Simulation summary

[LDA] AsNb2P5Ta2V2 (Cm) (remark: doubtful: it includes the strain energy of another functional's geometry): excess enthalpy over a mechanical mixture of Cm Ta2Nb4AsP5 and Cm Ta2V4AsP5 = 13.95 meV per atom